freestanding (-111)-oriented monoclinic ZrO₂ (P21/c) thin film with a thickness of 6 cation layers, 2 H₂O per side, doping 2 Gd_Zr and 1 V_O per 44 Å² cell, dopants in the top cation layer
functional: r2SCAN+rVV10
remark: not checked against measurements
mean effective coordination number of Gd: 6.0
mean bond length of Gd: 2.293 Å
mean Bader charge of Gd: 2.12 e
shortest distance from Gd to Gd: 3.63 Å
shortest distance from Gd to O vacancy: 3.80 Å
mean change in the bond vectors far from the dopants: 0.01 Å